Calculated properties

zinc-blende InP [F-43m], O on P's site next to Si on In's site, charge +1, spin 1/2, about Cs symmetry, nucleus: In with 1 O at 2.27 Å and 3 P at 2.55 to 2.65 Å, 4.02 Å from the atom with the most spin | HSE06 hybrid DFT (remark: this charge is never the stable one; the isotropic part lacks core polarization) | indium-115 isotropic HFC constant: 140 MHz | axial hyperfine parameter b for indium-115 (with A∥ = a + 2b): 11.6 MHz
c-In2O3, defect pair of a fluorine-for-oxygen substitution and a zinc-for-indium substitution, charge +1, spin 1/2, on the In site with 6 O at a mean 2.19 Å, about C1 symmetry, nucleus: In with 6 O at 2.12 to 2.38 Å, 2.38 Å from the atom with the most spin | HSE06 hybrid DFT (remark: the isotropic part lacks core polarization) | indium-115 isotropic HFC constant: -162 MHz | axial hyperfine parameter b for indium-115 (with A∥ = a + 2b): 1.98 MHz